Calculated properties

Crystal; Space group; Functional; Result
LiY3SiS7; P63; r2SCAN; "energy above the convex hull 0.0 meV per atom; cohesive energy E_c 5.19 eV per atom; theoretical density 3.64 g/cm3"
La4IrSn8; Pmm2; r2SCAN; "elastic constant C11 117 GPa; elastic constant C12 41.1 GPa; elastic constant C13 40.2 GPa; elastic constant C22 106 GPa; elastic constant C23 42.9 GPa; elastic constant C33 65.1 GPa"
Fr2KGdAt6; #225; r2SCAN+rVV10; magnetization 0.15 T
NaSr2TeO6; P21/c; r2SCAN; "nearest-neighbour bond length d(Te–O) 1.91 Å; nearest-neighbour bond length d(Na–O) 2.29 Å; nearest-neighbour bond length d(Sr–O) 2.52 Å"
SbAtBr2; #12; r2SCAN+rVV10; "density-of-states mass m_d* for holes 1.2 m0; valence band effective density of states N_v at 300 K 3.2e+19 cm⁻³; ΔE(VB1–VB2) 0.18 eV"
C4H12CuN2O4; #14; r2SCAN+rVV10; magnetization 0.063 T
V2WSe4S2; P3m1; r2SCAN+rVV10 shifted to the HSE06 gap; "calculated energy difference ΔE (absorption onset minus band gap) 0.44 eV; energy at which direct absorption first reaches 10 per micrometre 1.48 eV; linear absorption coefficient (direct transitions, 589 nm) 22 per μm; η_max of an ideal 0.5 μm thick solar cell (direct transitions only) 16.9 %"
K2AuH3; #15; r2SCAN; "average Bader volume of K 23.5 Å3; average Bader volume of Au 33.1 Å3; average Bader volume of H 13.2 Å3"